an isolated pair of neutral Lu and W atoms, lowest electronic state found, positive if the W end is positive by scalar-relativistic r²SCAN => permanent dipole moment (PDM) at R = 1.5 Å -1.04 D, permanent dipole moment (PDM) at R = 1.6 Å -1.53 D, permanent dipole moment (PDM) at R = 1.8 Å -2.35 D, permanent dipole moment (PDM) at R = 2 Å -2.29 D, permanent dipole moment (PDM) at R = 2.2 Å -2.25 D
isolated Ga⁰–Rb⁰ atom pair, lowest electronic state found, positive if the Rb end is positive by scalar-relativistic r²SCAN => permanent dipole moment (PDM) at R = 0.6 Å 2.61 D, permanent dipole moment (PDM) at R = 0.7 Å 3.90 D, permanent dipole moment (PDM) at R = 0.8 Å 4.48 D, permanent dipole moment (PDM) at R = 0.9 Å 5.03 D, permanent dipole moment (PDM) at R = 1 Å 5.50 D, permanent dipole moment (PDM) at R = 1.1 Å 5.91 D
isolated N⁰–Fe⁰ atom pair, lowest electronic state found, positive if the Fe end is positive by scalar-relativistic r²SCAN => permanent dipole moment (PDM) at R = 0.9 Å -2.21 D, permanent dipole moment (PDM) at R = 1 Å -1.36 D, permanent dipole moment (PDM) at R = 1.1 Å -0.44 D, permanent dipole moment (PDM) at R = 1.2 Å 0.47 D, permanent dipole moment (PDM) at R = 1.3 Å 1.65 D, permanent dipole moment (PDM) at R = 1.4 Å 2.38 D
gaseous BaMe2 by PBE0-D3(BJ) => μ 6.71 D, highest occupied molecular orbital eigenvalue, ε_HOMO -4.89 eV, computed HOMO/LUMO gap, ΔEH-L 3.57 eV, vibrational zero-point energy 167.3 kJ/mol, S°(298 K) 359 J/(mol K), harmonic frequency of the mode with the highest IR intensity 328 1/cm